First-principles data

clean (0001) facet of Ru, reaction [C4H9S]* + AlMe2(OiPr) → Me* + [C4H9S]AlMe(OiPr)* (AlMe2(OiPr) = isopropoxodimethylaluminium) at a full inhibitor layer of butanethiol (bound by BuSH → C4H9S* + ½ H2; 5.7 per nm²), less one molecule per cell,, cell footprint 1.57 nm² by rev-vdW-DF2//r2SCAN+rVV10 (remark: not checked against measurements; the top may be a constrained point on the way into the layer) => transition-state level, with the zero of energy at the separated reactants -0.14 eV
methylated amorphous SiO2 with 2.8 × 10¹⁴ Si-CH3/cm² and 1.4 × 10¹⁴ OH/cm² (SiOCH model), reaction [C2H3O2]* + Ru(cymene)(chd) → [C2H3O2]Ru(cymene)* + chd (Ru(cymene)(chd) = (1,3-cyclohexadiene)(p-cymene)ruthenium) at a full inhibitor layer of acetic acid (bound by AcOH + OH* → C2H3O2* + H2O; 0.7 per nm²), cell footprint 1.45 nm² by optB88-vdW//r2SCAN+rVV10 (remark: not checked against measurements; from a constrained structure, not a true saddle; one patch of a glass that a learned potential made; the constraint may raise the top; the slab may have a lower form; the true top may be higher) => transition-state level, with the zero of energy at the separated reactants 2.01 eV, activation barrier from the adsorbed state 3.07 eV
bare W(110), reaction Hf(MeCp)2Me2 → C14H19Hf* + H* (by C-H scission; Hf(MeCp)2Me2 = dimethylbis(methylcyclopentadienyl)hafnium) at a full inhibitor layer of aniline (bound by aniline → C6H6N* + ½ H2; 2.0 per nm²), 1.48 nm² cell by r2SCAN+rVV10 (remark: not checked against measurements; an unconfirmed saddle) => transition-state level, with the zero of energy at the separated reactants -0.18 eV, activation barrier from the adsorbed state 0.95 eV, ΔETS, inhibited minus uninhibited surface, each at its best site 2.41 eV
amorphous HfO2 with 6.7 OH per nm², reaction O-H* + Hf(NMe2)4 → O-Hf(NMe2)3* + HNMe2 (Hf(NMe2)4 = tetrakis(dimethylamido)hafnium) at a full inhibitor layer of methanesulfonic acid (bound by MeSO3H + OH* → CH3SO3* + H2O; 4.2 per nm²), 1.19 nm² cell by r2SCAN+rVV10 (remark: not checked against measurements; a surface atom is drawn up, over an unknown barrier; from a constrained structure, not a true saddle; one patch of a glass that a learned potential made; the top may be a constrained point on the way into the layer) => transition-state level, with the zero of energy at the separated reactants 0.36 eV, ΔETS, inhibited minus uninhibited surface, each at its best site 2.41 eV
amorphous Si3N4 with 4.3 NH2 and 4.3 NH per nm², reaction N-H* + Ru(tmm)(CO)3 → N-Ru(CO)3(tmm·H)* (Ru(tmm)(CO)3 = tricarbonyl(trimethylenemethane)ruthenium) at a full inhibitor layer of HCOOH (bound by HCOOH + NH2* → CHO2* + NH3; 4.3 per nm²), 1.16 nm² cell by HSE06-D3(BJ)//r2SCAN+rVV10 (remark: not checked against measurements; from a constrained structure, not a true saddle; its edge-sharing tetrahedra may be unusually reactive; one patch of a glass that a learned potential made; the slab has a lower form; the true top may be higher) => transition-state level, with the zero of energy at the separated reactants 0.86 eV, activation barrier from the adsorbed state 1.51 eV, ΔETS, inhibited minus uninhibited surface, each at its best site 0.51 eV
bare Cu(111), reaction [C4H10N]* + Ru(EtCp)2 → EtCp* + [C4H10N]Ru(EtCp) (Ru(EtCp)2 = bis(ethylcyclopentadienyl)ruthenium) at a full inhibitor layer of butylamine (bound by BuNH2 → C4H10N* + ½ H2; 6.1 per nm²), 1.48 nm² cell by optB88-vdW//r2SCAN+rVV10 (remark: not checked against measurements; a surface atom is drawn up, over an unknown barrier; an inhibitor lifts off the surface, over an unknown barrier; from a constrained structure, not a true saddle) => transition-state level, with the zero of energy at the separated reactants 4.98 eV, activation barrier from the adsorbed state 5.53 eV
OH-terminated amorphous Al2O3 (7.2 OH nm⁻²), reaction O-H* + MoOF4 → O-MoOF3* + HF at a full inhibitor layer of (dimethylamino)trimethylsilane (bound by SiMe3(NMe2) + H* → SiC3H9* + C2H7N; 2.7 per nm²), less one molecule per cell,, cell footprint 1.11 nm² by optB88-vdW//r2SCAN+rVV10 (remark: not checked against measurements; one patch of a glass that a learned potential made; the slab has a lower form) => transition-state level, with the zero of energy at the separated reactants -0.76 eV, activation barrier from the adsorbed state 0.70 eV, ΔETS, inhibited minus uninhibited surface, each at its best site 0.45 eV, ΔE, separated reactants → adsorbed products -2.04 eV, reaction energy between isolated reactants and isolated products -1.02 eV
clean (110) facet of Mo, reaction Ru(PhEt)(Et-chd) → C16H21Ru* + H* (by C-H scission; Ru(PhEt)(Et-chd) = (1-ethyl-1,4-cyclohexadiene)(ethylbenzene)ruthenium), cell footprint 1.12 nm² by rev-vdW-DF2//r2SCAN+rVV10 (remark: r2SCAN+rVV10 missed its lab check on barriers; crowded by its periodic images) => transition-state level, with the zero of energy at the separated reactants -3.70 eV